Calculated properties

Formula, Case, Functional, Remark, Result
a free-standing (001) film of 6 cation layers cut from monoclinic (P21/c) Hf0.5Zr0.5O2, "Hf and Zr in alternate planes, with 2 HCl taken up on each face per 27 Å² cell", r2SCAN+rVV10, not checked against measurements; sensitive to the arrangement of H, mean bond length of Cl bound to 1 cation (at the face with the higher vacuum level) 2.55 Å; mean Bader charge of Cl bound to 1 cation (at the face with the higher vacuum level) -0.68 e; mean d(M–Cl_2c) on the higher-E_vac face 2.62 Å; mean QTAIM charge of Cl coordinated by 2 cations at the surface with the higher vacuum level -0.66 e; mean d(M–O_3c) on the higher-E_vac face 2.07 Å; mean QTAIM charge of O coordinated by 3 cations at the surface with the higher vacuum level -1.29 e
free-standing (100) slab of polar orthorhombic (Pca21) ZrO2 with 6 cation layers, "c as the polar axis, uptake of 2 HCl per surface in a 26 Å² cell", r2SCAN+rVV10, not checked against measurements, average bond distance of surface chlorine coordinated by 1 cation 2.52 Å; average partial charge (Bader) on surface Cl attached to 1 cation -0.68 e; mean d(M–Cl_2c) at the surface 2.68 Å; mean Bader charge q_B of μ_2-Cl at the surface -0.66 e; mean d(M–O_3c) at the surface 2.11 Å; mean Bader charge q_B of μ_3-O at the surface -1.31 e
"substrate-free HfO2 film 8 cation layers thick, cut parallel to the (100) plane of the tetragonal P42/nmc crystal", "indexing cell: 3.6 × 3.6 × 5.2 Å, surface substitution: O → 2 Cl, count on each face: 1 per 37 Å² cell", r2SCAN+rVV10, not checked against measurements; it may have no barrier to the lower form; only metastable, average bond distance of surface chlorine coordinated by 1 cation 2.42 Å; average partial charge (Bader) on surface Cl attached to 1 cation -0.66 e; mean d(M–O_3c) at the surface 2.07 Å; mean Bader charge q_B of μ_3-O at the surface -1.29 e